Cs2CdS2 (Ibam), -0.8% biaxial strain in the (010) plane | MS1 | calculated electronic band gap 2.9 eV
ZnAu4Mg3 (P4/mmm) | PBEsol | bulk modulus 101 GPa
V2MoFe (Fm-3m) | RPA@PBEsol (remark: doubtful: it includes the strain energy of another functional's geometry) | E_form -0.1 eV/atom
wurtzite ZnS (P63mc), +2% biaxial strain in the (10-10) plane | LDA | calculated electronic band gap 1.7 eV [lab value: unstrained ZnS (2H, P63mc): band gap 3.91 eV (2 K, gap at Gamma)]
Sn2Si2CGe3 (Amm2), -3% uniaxial strain along [001] | PBEsol (remark: doubtful: the k-mesh, or the interpolation on it, may be too coarse) | D(E) averaged from about 0.2 eV below to about 0.2 eV above EF 0.156 states/eV per atom
CsKBrI (R3m), +1% uniaxial strain along [0001] | r²SCAN | total (electronic + ionic) dielectric constant 5
YSc2InN (P4/mmm), +1.5% uniaxial strain along [110] | PET-OMAD-S (machine-learned potential) | average volume per atom 19 A^3/atom
PdLaSi (P-6m2), +2.4% uniaxial strain along [1-100] | PBEsol | average volume per atom 22 A^3/atom